Computed values

AlSiP3 (space group Pnma), (100) facet, 11.7 Å film / PBEsol+D3(BJ) (remark: doubtful: the cells may differ in a second way, such as a distortion that only some of them made, so their differences needn't come from the stated change) / ionization energy: 5.13 eV
Sr2PdAg, film, in (110) orientation,, about 13 Å thick, with Li for the outermost Ag / r2SCAN / work function: 2.57 eV
TiNiCo6 (space group Fm-3m) / PBEsol / energy of formation: -0.07 eV/atom
Mn3FeAl4 (space group P4/mmm), neutral Al-on-Mn antisite (next to 8 Al and 6 Mn), 32-atom cell / r2SCAN (remark: doubtful) / density of states within about 0.4 eV of the Fermi level: 0.623 states/eV per atom / spin polarisation near the Fermi level: -33.34 % / net spin moment of the cell: 28.41 μB / largest spin moment on one atom: 2.904 μB
Ge7C (space group Imm2), neutral Ge vacancy (site 1 of 7), 32-atom cell / r2SCAN (remark: doubtful: the result may have an error that comes from the set-up or the analysis) / mean outward shift of the defect site's first shell of neighbours: 0.332 Å
Ta2Se (space group P4/nmm) / HSE06+D3(BJ) / density of states within about 0.4 eV of the Fermi level: 0.386 states/eV per atom
Au3SnSb2 (space group I4/mmm), Sn-site Bi, 1 in 5 / BEEF-vdW (remark: doubtful: it includes the strain energy of another functional's geometry) / substitution energy: 0.25 eV
ScHf6N8 (space group Fm-3m), neutral B in an interstitial position, 60-atom cell, from the pure elements / PET-OMAD-S (machine-learned potential) / defect formation energy: 0.81 eV